According to r²SCAN+D3(BJ), Pt3 Se10 Sn1 Zr1 (space group P3m1) (at 6 gigapascals) has a volume of 20.4 A^3/atom.